Calculated properties

- La4IrPdTe2 [P2/m, No. 10], neutral lanthanum vacancy (next to 1 Ir, 2 Pd and 3 Te), 32-atom supercell, referenced to the pure elements: PET-OMat-S (machine-learned potential) energy of formation 3.0 eV
- CsRb2IrO4 [I-4m2, No. 119], neutral oxygen vacancy, 32-atom supercell, referenced to the pure elements: HSE06 (remark: doubtful: it includes the strain energy of another functional's geometry) energy of formation 1.4 eV
- InGaBP3 [Imm2, No. 44], neutral indium-on-gallium antisite defect, 30-atom supercell, referenced to the pure elements: HSE06 (remark: doubtful: it includes the strain energy of another functional's geometry) energy of formation 0.9 eV
- La3Cu4P4 [Immm, No. 71], neutral carbon interstitial, 33-atom supercell, referenced to the pure elements: r2SCAN energy of formation 2.2 eV
- MgZn3SSe3 [P3m1, No. 156], neutral zinc vacancy (next to 4 Se), 32-atom supercell, referenced to the pure elements: MACE-MPA-0 (machine-learned potential) energy of formation 2.9 eV
- La2CoCrO6 [R-3, No. 148], neutral lanthanum vacancy, 40-atom supercell, referenced to the pure elements: HSE06 (remark: doubtful: it includes the strain energy of another functional's geometry) energy of formation 11.4 eV
- Ba2La2NiTe2O12 [R-3, No. 148], neutral lanthanum-on-tellurium antisite defect, 38-atom supercell, referenced to the pure elements: r2SCAN energy of formation 0.2 eV
- K6O2ClBr [Cmmm, No. 65], neutral lithium interstitial, 30-atom supercell, referenced to the pure elements: vdW-DF-cx energy of formation 0.7 eV
- Ag7Cu [P-1, No. 2], neutral copper-on-silver antisite defect (site 1 of 4), 24-site supercell, μ_Cu at the Cu-rich limit: GAM (remark: doubtful: it includes the strain energy of another functional's geometry) energy of formation 0.1 eV
- In6N5As [Cm, No. 8], neutral nitrogen vacancy (site 2 of 3), 36-atom supercell, referenced to the pure elements: r2SCAN energy of formation 1.2 eV
- Ag12InSn3 [P4/mmm, No. 123], neutral tin vacancy (site 1 of 2), 32-atom supercell, referenced to the pure elements: MACE-MPA-0 (machine-learned potential) energy of formation 0.8 eV
- RhPd8 [I4/mmm], neutral Rh-on-Pd antisite (next to 10 Pd and 2 Rh), 27-atom cell, Rh-rich: PBEsol energy of formation 0.3 eV